Simulation summary

We ran WC on Na2InGaTe4 in #121 and found that its energy of formation is -0.49 eV per atom.
When YAgSSe in #4 is calculated with LDA (remark: doubtful: it includes the strain energy of another functional's geometry), the energy of formation is -1.32 eV per atom.
When BeHg4Se5 in #82 is calculated with PBEsol+SOC (remark: doubtful: it includes the strain energy of another functional's geometry), the energy of formation is -0.31 eV per atom.
We ran r²SCAN+SOC on In4PAsSb2 in Amm2 and found that its energy of formation is -0.28 eV per atom.
We ran PBEsol on BaNbNiAs2 in I-4m2 and found that its energy of formation is -0.73 eV per atom.
We ran r²SCAN+SOC on CuGaSn in #129 and found that its energy of formation is 0.03 eV per atom.
We ran HSE06 on RbKCl2 in #225 and found that its energy of formation is -2.01 eV per atom.
We ran PBEsol on In2SbAlP3As in Pm and found that its energy of formation is -0.09 eV per atom.
When In4GaAs4Sb in #160 is calculated with r2SCAN, the energy of formation is -0.33 eV per atom.
We ran PBEsol+D3(BJ) on ZnGa2O4 in #74 (remark: doubtful: it includes the strain energy of another functional's geometry) and found that its energy of formation is -2.00 eV per atom.
When VIr in #11 is calculated with PBEsol, the energy of formation is -0.47 eV per atom.
We ran PBEsol on Li2SrBr4 in #12 and found that its energy of formation is -1.90 eV per atom.
We ran PET-MAD-S 1.6 (machine-learned potential) on V4B2SnGe in #187 and found that its energy of formation is -0.33 eV per atom.
We ran MACE-MPA-0+D3(BJ) (machine-learned potential) on CaMgY4O8 in #38 and found that its energy of formation is -3.43 eV per atom.
We ran LDA on AgHg2BSe3S in #31 (remark: doubtful: it includes the strain energy of another functional's geometry) and found that its energy of formation is -0.16 eV per atom.
We ran r²SCAN+SOC on Sr3AsBr3 in #221 and found that its energy of formation is -2.19 eV per atom.